Simulation summary

[optB88-vdW//rev-vdW-DF2] surface reaction CH3OH_ads → CH3_ads + OH_ads on Mo(321) with a Cl precoverage of 7.2 × 10¹⁴ atoms/cm², slab cell with a surface area of 1.11 nm² (remark: the same calculation in rev-vdW-DF2 missed its lab check on clean surfaces' barriers; any barrier to entering the layer is left out): energy of the transition state relative to the gas-phase reactant = -0.09 eV
[optB88-vdW//rev-vdW-DF2] the reaction Ru(PhEt)(chd)* → Ru(cyclo[C(CH2CH2)CHCHCHCHCH])(chd)* + H* on Ru(10-15) precovered with 1.2 PhEt per nm², 1.69 nm² cell, PhEt: ethylbenzene, chd: 1,3-cyclohexadiene (remark: the same calculation in rev-vdW-DF2 missed its lab check on clean surfaces' barriers): energy of the transition state relative to the gas-phase reactant = -4.07 eV, energy of the transition state less that on the clean surface, both relative to the gas = 0.71 eV
[r2SCAN+rVV10//rev-vdW-DF2] the reaction IrCp(CO)2* → Ir(CO)2* + (Cp)* on Ir(211) precovered with 5.5 H per nm², 1.82 nm² cell (remark: the same calculation in rev-vdW-DF2 missed its lab check on clean surfaces' barriers; the saddle is mainly another motion than the bond's breaking): energy of the transition state relative to the gas-phase reactant = -4.08 eV
[RPBE//rev-vdW-DF2] reaction Rh(EtCp)(chd)* → Rh(cyclo[CH2CHCHCHCHCH])(EtCp)* + H* on Rh(100), chd: 1,3-cyclohexadiene (remark: a lower path, on which other bonds change too, may exist): energy of the transition state relative to the gas-phase reactant = 1.05 eV